Simulation summary

Calculations on F-precovered Mo(110) (10.7 F per nm²) with adsorbed Al(CH3)3 (surface cell area 1.12 nm²) with rev-vdW-DF2 (remark: this method missed its lab check on clean surfaces; the layer rearranges into a higher form than its reference, and a lower one may exist; an adsorbed state may be short-lived; the layer has a lower arrangement that the search missed) yield a change in adsorption energy relative to the clean surface (positive = weaker binding) of 0.28 eV.
Calculations on N2/Ru(0001) with 1.9 EtCp nm⁻² preadsorbed (surface cell area 1.59 nm²) with optB88-vdW//rev-vdW-DF2 (remark: the same calculation in rev-vdW-DF2 missed its lab check on clean surfaces; the clean surface's cell may differ in width) yield a change in adsorption energy relative to the clean surface (positive = weaker binding) of -0.13 eV.